Simulation summary

compound; space group; method; result
intermetallic Pt5ZnAl2; Cmmm; hybrid DFT (HSE06); density of states within about 0.2 eV of the Fermi level 0.131 states/eV per atom
MnC2N2S2; P-1; rVV10; formation energy 0.0 eV/atom